Within rev-vdW-DF2, the surface reaction Ru(C2H5)Cl(CO)3* + H* ⟶ RuCl(CO)3* + C2H6* on the Ru(0001) slab is found to have a Ru-C bond length in the transition state (breaking bond) of 2.37 Å, a C–H distance in the transition state, forming bond of 1.59 Å, a modulus of the imaginary harmonic frequency of the transition structure on a rigid slab of 794 cm-1, a q_ads(TS), net Bader charge of -0.93 e and a zero-point energy correction to the forward activation energy of 0.01 eV.

the reaction Ru(dmbd)(CO)* → Ru(dmbd)* + CO* on Al-terminated RuAl(100) (dmbd: 2,3-dimethylbutadiene) was studied in rev-vdW-DF2, where its Ru-C bond length in the transition state (breaking bond) equals 2.70 Å, its modulus of the imaginary harmonic frequency of the transition structure on a rigid slab equals 89 cm-1, its q_ads(TS), net Bader charge equals -2.41 e and its zero-point energy correction to the forward activation energy equals -0.03 eV.

Within rev-vdW-DF2, the reaction Ru(EtCp)* → Ru* + (EtCp)* on Ru/Si-terminated CsCl-type RuSi(110) is found to have a Ru-C bond length in the transition state (breaking bond) of 2.62 Å, a modulus of the imaginary harmonic frequency of the transition structure on a rigid slab of 72 cm-1, a q_ads(TS), net Bader charge of -0.83 e and a zero-point energy correction to the forward activation energy of -0.07 eV.